Computed values

| Formula | Space group | System | Functional | WF [eV] |
|---|---|---|---|---|
| Li2CaB3 | #63 | (110) slab | r²SCAN+rVV10 | 2.76 |